Simulation summary

## sinoite (Si2N2O), hydrogen at an interstitial site, total spin moment of 1 μB in the 0 charge state and 0 μB in the -1 charge state
HISS results
remark: one charge is never the lowest (negative U); one vibration describes it poorly; the carrier moves to other atoms on the way, and a lower barrier may exist; such barriers missed their lab check, and real ones can be far lower
classical barrier to hole trapping by the defect in charge state -1, from configuration-coordinate curves: 0.72 eV
Marcus barrier for hole capture in charge state -1: 0.18 eV

## monoclinic Ga2O3, bismuth on the gallium site, 6-fold O-coordinated Ga site, mean distance 2.00 Å, total magnetic moment 1 μB for q = +1 and 0 μB for q = 0
HISS results
remark: such barriers missed their lab check, and real ones can be far lower
classical barrier to electron trapping by the defect in charge state +1, from configuration-coordinate curves: 0.54 eV
nonradiative electron capture barrier in the Marcus approximation, charge state +1 before capture: 0.60 eV

## wurtzite GaN in P63mc, Sn on Ga's site next to interstitial H, net spin 0 μB at charge +2 and 1 μB at charge +1, in a metastable form at charge +2
HISS results
remark: one charge is never the lowest (negative U); the pair isn't bound at some charges; one vibration describes it poorly; such barriers missed their lab check, and real ones can be far lower
classical barrier to hole trapping by the defect in charge state +1, from configuration-coordinate curves: 1.23 eV

## α-quartz SiO2 in P3221, Al on Si's site next to As on Si's site, net spin 0 μB at charge 0 and 1 μB at charge -1
r2SCAN results
remark: one charge is never the lowest (negative U); the carrier changes its orbital on the way; such barriers missed their lab check, and real ones can be far lower
classical barrier to hole trapping by the defect in charge state -1, from configuration-coordinate curves: 0.83 eV

## HfZrO4 in Pc, No. 7, rhodium on the hafnium site, total spin moment of 1 μB in the -2 charge state and 0 μB in the -3 charge state, with a metastable structure in the -2 charge state
HSE06 results
remark: such barriers missed their lab check, and real ones can be far lower
classical barrier to electron trapping by the defect in charge state -2, from configuration-coordinate curves: 0.15 eV
nonradiative electron capture barrier in the Marcus approximation, charge state -2 before capture: 0.15 eV

## zinc-blende CdTe in F-43m, F on Te's site, net spin 1 μB at charge 0 and 0 μB at charge -1
r2SCAN results
remark: one charge is never the lowest (negative U); it has rearranged away from the named sites; one vibration describes it poorly; from an extrapolated curve; such barriers missed their lab check, and real ones can be far lower
classical barrier to hole trapping by the defect in charge state -1, from configuration-coordinate curves: 0.08 eV

## CuAu-I ordered InGaAs2 in P-4m2, Au on Ga's site, net spin 0 μB at charge 0 and 1 μB at charge -1
r2SCAN results
remark: the spin is unsure; such barriers missed their lab check, and real ones can be far lower
classical barrier to electron trapping by the defect in charge state 0, from configuration-coordinate curves: 0.00 eV
nonradiative electron capture barrier in the Marcus approximation, charge state 0 before capture: 0.00 eV
Marcus barrier for hole capture in charge state -1: 0.10 eV

## hafnon (HfSiO4), manganese on the hafnium site, total spin moment of 4 μB in the +1 charge state and 3 μB in the 0 charge state
HISS results
remark: the spin is unsure; such barriers missed their lab check, and real ones can be far lower
classical barrier to hole trapping by the defect in charge state 0, from configuration-coordinate curves: 0.00 eV
Marcus barrier for hole capture in charge state 0: 0.01 eV